Simulation summary

We ran PBE+D3(BJ) on monoclinic AuAlCl₄ [C2/m, no. 12] (at 3 GPa) and found that its longest distance from Al to its first shell of neighbours is 2.343 Å and its change in volume is -11.77 %.
When orthorhombic CuAl₄ [Ccce, no. 68] (at 2.5 GPa) is calculated with PBEsol, the longest distance from Al to its first shell of neighbours is 3.003 Å and the change in volume is -2.860 %.
We ran PBE on orthorhombic InGaAlP₃ [Imm2, no. 44] ((001) biaxial strain, ε = +3%) and found that its longest distance from Al to its first shell of neighbours is 2.426 Å and its strain normal to the (001) plane is -2.954 %.
We ran PBE on orthorhombic GaAlN₂ [Pmn2₁, no. 31] (under uniaxial strain of -2.4% in the [100] direction) and found that its longest distance from Al to its first shell of neighbours is 1.917 Å and its mean transverse strain is 0.551 %.
When monoclinic Nb₄AlN₅ [C2/m, no. 12] ((100) biaxial strain, ε = -2%) is calculated with r²SCAN, the longest distance from Al to its first shell of neighbours is 2.064 Å and the strain normal to the (100) plane is 2.358 %.
When orthorhombic YScAlN₃ [Amm2, no. 38] (at 4 GPa) is calculated with r²SCAN, the longest distance from Al to its first shell of neighbours is 2.269 Å and the change in volume is -2.448 %.
We ran LDA on InGaAl2O6 [Cm] (+1% uniaxial strain along [001]) and found that its longest distance from Al to its first shell of neighbours is 2.097 Å and its mean transverse strain is -0.560 %.
When Al3BN4 [Pm] (at 8 GPa) is calculated with PBE, the longest distance from Al to its first shell of neighbours is 1.937 Å and the change in volume is -3.429 %.
When orthorhombic TaCoAl [Cmmm, no. 65] (at 1.5 GPa) is calculated with PBEsol, the longest distance from Al to its first shell of neighbours is 2.746 Å and the change in volume is -0.781 %.
When AlGa3N2Sb2 [Cm] (at 4.5 GPa) is calculated with PBEsol, the longest distance from Al to its first shell of neighbours is 1.917 Å and the change in volume is -8.293 %.
When monoclinic InGaAl₂As₃Sb [P2₁, no. 4] (at 1.5 GPa) is calculated with PBEsol, the longest distance from Al to its first shell of neighbours is 2.613 Å and the change in volume is -2.169 %.
When WRuCuAl [Pmmm] (at 7.5 GPa) is calculated with r²SCAN, the longest distance from Al to its first shell of neighbours is 3.031 Å and the change in volume is -2.999 %.
We ran r²SCAN on monoclinic Al₆PAs₅ [Pm, no. 6] ((001) biaxial strain, ε = -4.5%) and found that its longest distance from Al to its first shell of neighbours is 2.446 Å and its strain normal to the (001) plane is 2.358 %.
When monoclinic InGa₄Al₃N₈ [Cm, no. 8] (under uniaxial strain of +2% in the [001] direction) is calculated with PBE, the longest distance from Al to its first shell of neighbours is 1.952 Å and the mean transverse strain is -0.475 %.
We ran PBEsol on orthorhombic aluminum niobate [Pnc2, no. 30] ((100) biaxial strain, ε = -1.5%) and found that its longest distance from Al to its first shell of neighbours is 1.980 Å and its strain normal to the (100) plane is 1.007 %.
We ran LDA on orthorhombic Ta₄NiAl₁₁ [C222, no. 21] ((001) biaxial strain, ε = -2%) and found that its longest distance from Al to its first shell of neighbours is 2.843 Å and its strain normal to the (001) plane is 0.715 %.
When monoclinic Al₂B₃N₅ [C2, no. 5] ((001) biaxial strain, ε = -3%) is calculated with PBEsol, the longest distance from Al to its first shell of neighbours is 1.859 Å and the strain normal to the (001) plane is 1.866 %.
When InGaAl2N4 [Cm] (-0.8% biaxial strain in the (001) plane) is calculated with PBE, the longest distance from Al to its first shell of neighbours is 1.971 Å and the strain normal to the (001) plane is 0.608 %.
When Ga2Al2As3Bi [Pm] (-0.5% uniaxial strain along [100]) is calculated with PBE, the longest distance from Al to its first shell of neighbours is 2.691 Å.
We ran PBE on Ce2Al2GeSi [Imm2] and found that its longest distance from Al to its first shell of neighbours is 2.470 Å.
We ran PBEsol on monoclinic Mg₂GaAl₃O₈ [Cm, no. 8] (under uniaxial strain of +0.75% in the [010] direction) and found that its longest distance from Al to its first shell of neighbours is 2.035 Å and its mean transverse strain is -0.272 %.
When monoclinic ScGa₂AlO₆ [Cm, no. 8] ((001) biaxial strain, ε = +4.5%) is calculated with LDA, the longest distance from Al to its first shell of neighbours is 2.090 Å and the strain normal to the (001) plane is -2.516 %.
We ran PBEsol on monoclinic Ga₂Al₂N₃As [Pm, no. 6] (under uniaxial strain of +1% in the [100] direction) and found that its longest distance from Al to its first shell of neighbours is 2.006 Å and its mean transverse strain is -0.217 %.
When monoclinic Zn₂Al₅ [C2/m, no. 12] ((001) biaxial strain, ε = +1.5%) is calculated with r²SCAN, the longest distance from Al to its first shell of neighbours is 2.887 Å and the strain normal to the (001) plane is -1.084 %.